First-principles data

tetragonal molybdenum monoboride (averaged over orientations, single crystal with fully diffuse surfaces) was studied in r2SCAN + SOC + a Boltzmann size-effect model (remark: not checked against measurements; its bulk resistivity comes from a calculation that missed its lab check), where its resistivity of a 5 nm wide square wire at 295 K equals 35.3 μΩ·cm, its resistivity of a 10 nm wide square wire at 295 K equals 24.3 μΩ·cm, its resistivity of a 20 nm wide square wire at 295 K equals 18.8 μΩ·cm and its resistivity of a 50 nm wide square wire at 295 K equals 15.7 μΩ·cm.